DFT results

- Cu2ZnSiS4 (space group Pmn21), In substituting for Zn, 1 in 4: HSE06 lattice constant a 7.543 angstrom, unit cell dimension b 6.457 angstrom, length of lattice vector c 6.179 angstrom, avg. dopant–NN distance (4 neighbors) 2.645 angstrom, ΔV_atom/V_atom 2.652 %
- ScZrSnC (scandium zirconium tin carbide) (space group P3̄m1, No. 164): HSE06 mean density of states in a window of roughly ±0.4 eV centred on E_F 0.333 states/eV per atom
- Y2Sc2Ge2N (space group I4/mmm), (100) surface, 6.4 Å film: r2SCAN work function φ 3.41 eV
- As₅Ga₃In₃Sb (space group Pmm2, No. 25), P_Sb defect, substitution level 1/4: HSE06 (remark: doubtful: it includes the strain energy of another functional's geometry) substitutional energy -0.48 eV
- CrAlF₆ (chromium aluminum fluoride) (space group P3̄1c, No. 163): r2SCAN largest atomic spin magnetic moment 2.561 Bohr magnetons
- SrCaMgP₂ (strontium calcium magnesium phosphide), (110) thin film, approximately 8 Å thick, indexed in the ordered unit cell, with Hg on the outermost Ca sites: LDA ionization energy 4.07 eV
- GeSb₇Ti₄ (space group Pm, No. 6): LDA mean density of states in a window of roughly ±0.4 eV centred on E_F 0.417 states/eV per atom
- LaAuO (space group P4/nmm), (101) surface, 14.1 Å film: HSE06 mean nearest-neighbor separation 2.542 angstrom, distance between the top and bottom atomic planes of the slab 12.52 angstrom, shortest interatomic distance 2.307 angstrom
- Pb₂Cd₂SnSe₅ (lead cadmium tin selenide) (space group R3̄m, No. 166), (100) surface plane, 10.7 Å thick film: r2SCAN surface formation energy 0.47 J m⁻²
- BrI₂Li₃(010) surface (space group Imm2, No. 44), 13.1 Å thick film: optB86b-vdW CBM depth below vacuum 2.51 eV
- SiO2 (space group C2/c), Br substituting for O (site 1 of 3), 8.33% Br: LDA total spin magnetic moment of the cell 1 Bohr magnetons, largest atomic spin magnetic moment 0.262 Bohr magnetons
- Nb-In compound Nb₅In₂ (space group C2/m, No. 12): optB88-vdW mean density of states in a window of roughly ±0.2 eV centred on E_F 0.910 states/eV per atom
- Hf₂S₂Se₄Ti, 2D slab: r2SCAN CBM depth below vacuum 5.41 eV
- In5Al2Sb7 (space group Cm), Ga substituting for Al (site 1 of 2), 1 in 6: AM05 (remark: doubtful: it includes the strain energy of another functional's geometry) substitutional energy -0.07 eV
- Rb-Na-Bi compound RbNa₂Bi (space group Fm3̄m, No. 225), (110) surface plane, 11.3 Å thick film: HISS calculated direct gap E_g,dir 0.545 eV
- IrLaO₆Sb (space group P312, No. 149): PBEsol (remark: without LO-TO splitting) highest Γ-point phonon frequency 670 cm-1
- KCu₃Se₂ (potassium copper selenide) (space group C2/m, No. 12), Ni_Cu defect (9-fold site), substitution level 1/18: PBEsol (remark: doubtful: the moment doesn't fit the electron count, so bands are partly filled on this k-mesh) calculated ε(lowest unoccupied) − ε(highest occupied) 0.000 eV
- TiPdGe (titanium palladium germanide) (space group P6̄2m, No. 189), Ag_Ge defect (next to 6 Pd and 3 Ti), substitution level 1/9: mBEEF (remark: doubtful: it includes the strain energy of another functional's geometry) substitutional energy 2.27 eV
- Ca-Y-Rh compound CaYRh₂ (space group P4/mmm, No. 123), (110) surface plane, 9.5 Å thick film: r²SCAN+D3(BJ)-ATM work function φ 3.36 eV
- PtNb₂S₆ (platinum niobium sulfide) (space group C2/m, No. 12), 2D slab, 1 layer thick: TM mean density of states in a window of roughly ±0.2 eV centred on E_F 0.142 states/eV per atom
- U2SbAsSe2 (space group P21/m): PBEsol volume per atom 22.2 Å³/atom
- Cl₁₂SbSe₂₃ (space group Cm, No. 8): rVV10 lattice constant a 14.23 angstrom, unit cell dimension b 11.02 angstrom, length of lattice vector c 12.75 angstrom
- α-nickel molybdate, Ta_Ni defect (site 1 of 2), substitution level 1/4: r2SCAN (remark: doubtful) substitutional energy -3.02 eV
- Sc₇NiI₁₂ (scandium nickel iodide) (space group R3̄, No. 148): B1WC calculated ε(lowest unoccupied) − ε(highest occupied) 1.086 eV, largest atomic spin magnetic moment 0.589 Bohr magnetons